First-principles data

r2SCAN meta-GGA run on β-Ga2O3 (space group C2/m), O-site Se (SeO), on the 4i site with 3 Ga neighbours at a mean 1.91 Å (remark: this charge state isn't settled) finished: Se–Ga nearest-neighbour bond length for charge 0 = 2.29 Å, displacement of Se from the lattice site in charge state 0 = 0.52 Å